DFT results

[PBE+D3(BJ)] BiInSb2Te6 (space group Cm), sheet, 1 layer (remark: doubtful): ionization potential = 4.9 eV
[DFT-PBE] antifluorite Na2Se, Cd_Na, 1 out of 32 (remark: doubtful: the moment doesn't fit the electron count, so bands are partly filled on this k-mesh): net spin moment of the cell = 0.750 μB, largest spin moment on one atom = 0.139 μB
[DFT-PBEsol] Al5P3As2 (space group R3m), neutral V_Al (site 3 of 5), 30-atom supercell (remark: doubtful: the moment doesn't fit the electron count, so bands are partly filled on this k-mesh): net spin moment of the cell = 0.688 μB, largest spin moment on one atom = 0.187 μB
[DFT-PBEsol] Pd (space group Fm-3m), neutral O interstitial, 27-atom cell, from the pure elements: defect formation energy = 1.5 eV